First-principles data

Q: What does r2SCAN+rVV10 give for the reaction PH2* → PH* + H* (decomposition of an adsorbed fragment; the group's H moves to a surface Al atom that is two bonds from its site, and its P atom bonds to a surface As atom that is three or more bonds from its site) at two bonded surface atoms (Al-PH2 and As-H) on otherwise clean AlAs(110) (1.36 nm² cell)?
A: The zero-point correction to the activation barrier is -0.08 eV and the zero-point correction to the reaction energy is -0.03 eV.

Q: What does r2SCAN with a full core hole give for an O atom (neighbours Ga at 1.82 Å (which has 4 O), Zn at 1.87 Å (4 O), Zn at 1.95 Å (4 O)) in a-In–Ga–Zn–O with cation ratio In:Ga:Zn = 1:4:1 (defect-free, quenched sample 6, rearranged to a lower form, 1 eV broadening, energy scale calibrated to ZnO's measured peak) (remark: such values missed their lab check; a learned potential made the glass)?
A: The onset of the O K-edge absorption (where the cross-section reaches 0.25 Mb) is 532.26 eV, the centroid of the O K-edge absorption (over 528 to 548 eV) is 538.38 eV, the peak energy of the O K-edge absorption (1st of 2 peaks) is 535.9 eV and the peak energy of the O K-edge absorption (2nd of 2 peaks) is 543.0 eV.

Q: What does PBEsol on r2SCAN+rVV10 geometries give for a free-standing (010) film of 6 cation layers cut from polar orthorhombic (Pca21) ZrO2 (polar axis c, 2×1 cell, bare, doped with 1 Sr for Zr and 1 O vacancy per 54 Å² cell, dopants in the outermost cation layer) (remark: not checked against measurements)?
A: The solution energy (taking up rock-salt SrO and giving off monoclinic ZrO2) is -1.030 eV per Sr and the change on doping in the vacuum-level step (face near the dopants minus far face) is -1.30 eV.

Task: estimate the HSE06 on r2SCAN geometries result for an O atom (bonded to 4 Zn; 2.28 Å from the defect) at an O vacancy (charge 0; the missing O was bonded to 1 Ga and 3 Zn; nearest metals Ga at 1.4 Å, Zn at 1.7 Å, Zn at 2.0 Å, Zn at 2.3 Å and Zn at 3.4 Å) in amorphous Ga-Zn-O with Ga:Zn = 1:5 (remark: such values missed their lab check; a learned potential made the glass).
Answer: quadrupole coupling C_Q of ¹⁷O 2.98 MHz

Q: What does DD-PBE0 on HSE06 geometries give for the Ca–Li complex (Ca_Ga–Li_Ga) in alpha-GaN (charge -2, spin 1/2, about Cs symmetry, nucleus: Ga with 4 N at 1.90 to 1.96 Å, 1.9 Å from the atom with the most spin, mean of 2 alike)?
A: The quadrupole coupling eQVzz/h of ⁶⁹Ga is -10.3 MHz and the net spin on the atom (in its Voronoi cell) is -0.004 electrons.

Task: estimate the r2SCAN+rVV10 result for SF6 adsorbed at a hydroxylated wurtzite ZnO(0001) surface bearing 5.6 OH in bridging sites per nm² (coverage 0.92 per nm², intact) (remark: the slab has an unscreened polarization field).
Answer: deformation energy of the surface 0.00 eV, deformation energy of the adsorbate 0.00 eV, interaction energy of the deformed adsorbate and surface -0.35 eV and nonlocal dispersion term of the adsorption energy -0.24 eV

Task: estimate the ωB97X-D3(BJ) result for the BBr3 + CH3C(O)OH → BBr2OC(CH3)(O) + HBr protolysis transition state in the gas phase (singlet path).
Answer: H-Br distance (forming bond) 1.54 Å and H-Br Mayer bond order (forming bond) 0.73

Q: What does RPBE on rescaled r2SCAN geometries give for a freestanding 1.76-nm-thick (100)-oriented thin film of TaN (space group No. 225) (8 atomic layers)?
A: The density of states at the Fermi level is 0.409 states/(eV atom).

Q: What does HSE06 on r2SCAN+rVV10 geometries give for layered hexagonal (held flat) GaN with Be on 12.5% of the cation sites and Ge on 12.5% of the cation sites (stress-free, one quasi-random Ga36Be6Ge6N48 cell) (remark: not checked against measurements)?
A: The highest filled level relative to the wurtzite phase's (aligned at the anions) is 0.66 eV and the lowest empty level relative to the wurtzite phase's (aligned at the anions) is -0.08 eV.

Task: estimate the DFT-HSE06 result for the Ca–Sn complex (Ca_Hf–Sn_Hf) in monoclinic HfO2 (charge -1, spin 1/2, about C1 symmetry, nucleus: Sn with 6 O at 2.00 to 2.13 Å, part of the defect, 2.0 Å from the atom with the most spin) (remark: this charge is never the stable one; the isotropic part lacks core polarization).
Answer: isotropic ¹¹⁹Sn hyperfine coupling a 137 MHz and axial ¹¹⁹Sn hyperfine coupling b (A∥ = a + 2b) 6.22 MHz

Q: What does binary-encounter-Bethe (BEB) theory on G0W0 levels//ωB97X-D3(BJ) give for gaseous GeCl(NH2)2 (name: diamidochlorogermanium) (remark: not checked against measurements)?
A: The total electron-impact ionization cross section at 10 eV is 0.155 Å², the total electron-impact ionization cross section at 12 eV is 0.730 Å², the total electron-impact ionization cross section at 15 eV is 2.40 Å², the total electron-impact ionization cross section at 20 eV is 5.25 Å², the total electron-impact ionization cross section at 30 eV is 9.16 Å² and the total electron-impact ionization cross section at 50 eV is 12.2 Å².

Task: estimate the HISS result for F on O's site in amorphous In-Ga-Zn oxide (In:Ga:Zn = 1:3:6) (at an O site originally bonded to Ga at 1.79 Å, Zn at 1.90 Å, Zn at 2.00 Å) (remark: a learned potential made the glass; not checked against measurements; one site in one model; may include the glass's own relaxation; a lower form of another sort isn't counted).
Answer: Fermi level, counted upwards from the conduction band minimum, at which the ion takes two electrons and parts into a neutral O vacancy and a distant ion (charge +1) -0.22 eV

Q: What does r2SCAN+rVV10 give for the band of the bend of OH bonded to Hf and Si (mixed with the torsion of OH bonded to B; the lower in wavenumber of 2 such; one mode per cell) at the reacting site after the step B-O-H* + Hf(NMe2)4 → B-O-Hf(NMe2)3* + HNMe2 (earlier: BCl3 binds at O-H and loses Cl as HCl, then H2O replaces the grafted group's Cl with OH, releasing HCl (twice)) on α-cristobalite SiO2(101) surface with 4.9 single silanol groups per nm² (1.6 nm² cell) (remark: the product may have lower forms; less sure, as it couples to atoms that were held)?
A: The share of the named motion in the band is 37 %.

Task: estimate the DFT-r2SCAN result for an O atom (bonded to 3 Ga; 2.76 Å from the defect) at an O vacancy holding two H (charge +2; as one H on metal and a hydroxyl; the missing O was bonded to 2 Ga and 2 Zn; nearest metals Ga at 1.7 Å, Ga at 2.3 Å, Zn at 2.4 Å, Zn at 2.5 Å and Ga at 3.5 Å) in amorphous Ga-Zn-O with Ga:Zn = 2:1 (remark: such values missed their lab check; a learned potential made the glass).
Answer: quadrupole coupling C_Q of ¹⁷O 2.59 MHz and field-gradient asymmetry η 0.17

Q: What does rev-vdW-DF2 with HSE06 band edges give for a Pd dopant on a Mo site (Pd_Mo) in 2H-MoSe2 (with the pure elements as reservoirs) (remark: not checked against measurements)?
A: The formation energy with Fermi level in mid gap is 3.83 eV and the most stable charge with Fermi level in mid gap is 0.00 e.

Task: estimate the HSE06-D3(BJ)//r2SCAN+rVV10 result for the etch step (*N)2(*NH)Si(NH2) + HCl(g) + H2O(g) → (*N)2(*NH)SiCl + H2O(g) + NH3(g) (HCl replacing NH2, with H2O as the proton's relay) on β-Si3N4(0001) with 6.0 NH2 and 6.0 NH per nm² (1.50 nm² cell) (remark: r2SCAN+rVV10 missed its lab check on barriers; a higher saddle may lie on the way; the saddle covers only a later part of the step; the saddle covers only part of the step).
Answer: reverse barrier (from the adsorbed products) 1.65 eV